First-principles data

ordered ZnSe$_{0.5}$S$_{0.5}$ (P3m1), gadolinium replacing zinc, site 1a at 0 0 0, in the growth that favours it most by r2SCAN with HSE06 band edges => formation energy with the Fermi level at midgap 0.88 eV
Ba$_2$LaO$_6$Sb (R$\bar{3}$), gadolinium replacing lanthanum, in the growth that favours it most by r2SCAN with HSE06 band edges (remark: further charges may be stable) => formation energy with the Fermi level at midgap 0.16 eV